First-principles data

| compound | case | functional | remark | result |
|---|---|---|---|---|
| 4H-SiC (space group P6₃mc) with 1.56% of the C atoms replaced by Cd (7.6×10²⁰ cm⁻³) | neutral dopant in a periodic supercell, hexagonal site with 4 Si neighbors, undoped r2SCAN lattice parameters, 3m site symmetry, without SOC | HSE06 on r2SCAN geometries | not checked against measurements | calculated average energy of the next-to-lowest minority-spin dopant-induced band in the gap, from the valence band edge 2.83 eV; calculated bottom of the second-lowest minority-spin impurity band in the gap above the valence band edge 2.68 eV; calculated E_top − E_VBM of the second-lowest minority-spin impurity band in the gap 3.19 eV; occupation fraction of the 2nd-lowest minority-spin gap-state band 0.0 %; Cd site projection of the second-lowest impurity band in the minority-spin gap 28 %; contribution from atoms neighbouring the Cd impurity to the second-lowest-lying minority-spin defect band in the gap 29 % |
| hexagonal SiC (4H, P6₃mc) with 1.3×10²¹ Mg atoms/cm³ occupying 2.78% of the Si positions | neutral dopant in a periodic supercell, quasi-cubic site with 4 C neighbors, undoped r2SCAN lattice parameters, 3m site symmetry, without SOC | HSE06 on r2SCAN geometries | not checked against measurements; another form is close in energy, and other methods may prefer it; the valence band edge is ill-defined | calculated average energy of the next-to-lowest minority-spin dopant-induced band in the gap, from the valence band edge 0.80 eV; calculated bottom of the second-lowest minority-spin impurity band in the gap above the valence band edge 0.66 eV; calculated E_top − E_VBM of the second-lowest minority-spin impurity band in the gap 1.21 eV; occupation fraction of the 2nd-lowest minority-spin gap-state band 0.0 %; Mg site projection of the second-lowest impurity band in the minority-spin gap 6 %; contribution from atoms neighbouring the Mg impurity to the second-lowest-lying minority-spin defect band in the gap 47 % |
| heavily calcium-doped GaN (P63mc, 6.25% of the gallium replaced, 2.7×10²¹ dopant atoms/cm³) | periodic dopants in the neutral charge state, lattice vectors of the r2SCAN-relaxed undoped host, spin-orbit effects omitted | HSE06 on r2SCAN geometries | not checked against measurements; the valence band edge is ill-defined | calculated average energy of the next-to-lowest minority-spin dopant-induced band in the gap, from the valence band edge 0.90 eV; calculated bottom of the second-lowest minority-spin impurity band in the gap above the valence band edge 0.82 eV; calculated E_top − E_VBM of the second-lowest minority-spin impurity band in the gap 0.93 eV; occupation fraction of the 2nd-lowest minority-spin gap-state band 8 %; Ca site projection of the second-lowest impurity band in the minority-spin gap 12 %; contribution from atoms neighbouring the Ca impurity to the second-lowest-lying minority-spin defect band in the gap 72 % |
| hexagonal SiC (4H, P6₃mc) with 3.0×10²¹ Be atoms/cm³ occupying 6.25% of the C positions | neutral dopant in a periodic supercell, quasi-cubic site with 4 Si neighbors, undoped r2SCAN lattice parameters, 3m site symmetry, without SOC | r2SCAN | not checked against measurements; another form is close in energy, and other methods may prefer it; the valence band edge is ill-defined | calculated average energy of the next-to-lowest minority-spin dopant-induced band in the gap, from the valence band edge 0.95 eV; calculated bottom of the second-lowest minority-spin impurity band in the gap above the valence band edge 0.59 eV; calculated E_top − E_VBM of the second-lowest minority-spin impurity band in the gap 2.25 eV; occupation fraction of the 2nd-lowest minority-spin gap-state band 81 %; Be site projection of the second-lowest impurity band in the minority-spin gap 29 %; contribution from atoms neighbouring the Be impurity to the second-lowest-lying minority-spin defect band in the gap 32 % |